DFT results

Compound & Space group & Case & Functional & E_vac − E_F [eV] & lab value \\
\hline
W2Mo & C2/m & (100) surface, 9.5 Å film & PBE & 4.05 & - \\
TiNbGe₄ (110) surface & F222, orthorhombic & slab thickness = 4.3 Å & PBEsol & 4.41 & - \\
rutile iridium dioxide (001) surface & - & slab thickness = 4.7 Å & PBEsol & 4.86 & - \\
zirconium(IV) sulfide & - & neutral V_S in a sheet, 36 atoms/cell & LDA & 5.33 & - \\
B2 PdCu (110) surface & - & slab thickness = 12.8 Å & LDA & 5.41 & - \\
CoPdGe (100) surface & P4/nmm, tetragonal & slab thickness = 5.4 Å & PBEsol & 4.75 & - \\
NaMoO₂ (11-20) surface & R-3m, rhombohedral & slab thickness = 7.1 Å & PBEsol & 2.46 & - \\
C54 TiSi2 & Fddd & (010) surface, 10.2 Å film & AM05 & 4.43 & TiSi2 (Fddd): work function = 3.95 eV \\
HfTiN & Cmmm & (010) surface, 11.3 Å film & PBE & 3.58 & - \\
TiTaSi2 & R-3m & (11-20) surface, 5.4 Å film & PBE & 4.44 & - \\
gold & - & thin film exposing the (311) face, ~9 Å thick, outermost Au replaced by Pt & rev-vdW-DF2 & 5.70 & - \\
InGa₂PSb₂ (010) surface & Imm2, orthorhombic & slab thickness = 6.4 Å & PBEsol & 4.57 & - \\